{"formula": "monoclinic Zr2Ti2CuAg", "sg": "Pm, #6", "xc": "PET-OMat-S (machine-learned potential)", "excess enthalpy over a mechanical mixture of I4mm ZrTiAg and I4mm ZrTiCu [meV per atom]": 22.44}